First-principles data

Task: estimate the HSE06@PBE result for GeSi₂O₆ [C2] (-1.2% strain applied along the [001] axis).
Answer: calculated energy gap 6.70 eV